DFT results

DFT (r2SCAN) gives interstitial Ti in monoclinic HfO2 in P21/c (net spin 1 μB at charge +1 and 0 μB at charge 0) (remark: the spin is unsure; such energies were too low in their lab check) a vertical photoionization energy (electron release from charge 0) of 1.26 eV.